Simulation summary

compound	symmetry	system	functional	remark	result
GaAl6P6As	R3m	neutral point defect V_{Al} (site 3 of 6), 42-atom cell	r2SCAN+D3(BJ)	-	total spin magnetic moment of the cell 2.921 μB; largest local spin magnetic moment μ_spin 0.398 μB
SrFeO2Cl	C2/m	neutral point defect H_{i}, 30-atom cell	r2SCAN	not the ground state	total spin magnetic moment of the cell 29 μB; largest local spin magnetic moment μ_spin 3.899 μB
YMnAlS4	Imma	Ga substituting for Al, 1 in 4	r2SCAN+rVV10	not the ground state	total spin magnetic moment of the cell 19.97 μB; largest local spin magnetic moment μ_spin 4.482 μB
Zr2PdS4	I41/amd	point defect B_{S}, 1 in 16	SOGGA	doubtful: the moment doesn't fit the electron count, so bands are partly filled on this k-mesh	total spin magnetic moment of the cell 0.823 μB; largest local spin magnetic moment μ_spin 0.097 μB
Sc4AlN5	I4/m	neutral point defect V_{Sc}, 30-atom cell	SCAN	doubtful: the moment doesn't fit the electron count, so bands are partly filled on this k-mesh	total spin magnetic moment of the cell 1.29 μB; largest local spin magnetic moment μ_spin 0.376 μB
Zn2CrAl3O8	R-3m	neutral Zn vacancy, 28-atom cell	r2SCAN	-	total spin magnetic moment of the cell 4 μB
CoB2O4	C2/c	point defect Ga_{Co}, 25% Ga	PBEsol	not the ground state	total spin magnetic moment of the cell 8 μB; largest local spin magnetic moment μ_spin 2.416 μB
Sr6TiO8	Fm-3m	point defect Sc_{Sr}, 1 in 12	HSE06	doubtful	total spin magnetic moment of the cell 1 μB
lithium niobate-type MgTiO3	-	point defect Ag_{Mg}, 1 in 8	LDA+U	-	total spin magnetic moment of the cell 1 μB; largest local spin magnetic moment μ_spin 0.396 μB
BiGaO3	R-3	point defect N_{O}, 1 in 24	vdW-DF2	doubtful: it relaxed to a cell whose proportions differ from the given one's by over 8%	total spin magnetic moment of the cell 1 μB; largest local spin magnetic moment μ_spin 0.546 μB
CsAu3S2	P-3m1	point defect Cl_{S}, 1 in 12	r2SCAN+D3(BJ)-ATM	-	total spin magnetic moment of the cell 1 μB; largest local spin magnetic moment μ_spin 0.165 μB
Cs2AgCl	Cmcm	neutral point defect V_{Cl}, 40-atom cell	HSE06	-	total spin magnetic moment of the cell 1 μB; largest local spin magnetic moment μ_spin 0.012 μB
SiSSe	P-1	point defect As_{S}, 1 in 12	rVV10	-	total spin magnetic moment of the cell 1 μB; largest local spin magnetic moment μ_spin 0.356 μB
tetragonal perovskite BaTiO3	-	neutral point defect V_{Ti}, 40-atom cell	PBEsol	-	total spin magnetic moment of the cell 3.999 μB; largest local spin magnetic moment μ_spin 0.472 μB
Sc2Ga3AlN6	P2/m	neutral point defect V_{Ga} (site 2 of 2), 24-atom cell	PBEsol+SOC	doubtful: the moment doesn't fit the electron count, so bands are partly filled on this k-mesh	total spin magnetic moment of the cell 2.539 μB; largest local spin magnetic moment μ_spin 0.259 μB; maximum on-site orbital magnetic moment (absolute value) 0.001 μB
stannite Ag2ZnSnS4	-	point defect Cr_{Sn}, 1 in 4	SOGGA	-	total spin magnetic moment of the cell 1.932 μB; largest local spin magnetic moment μ_spin 1.927 μB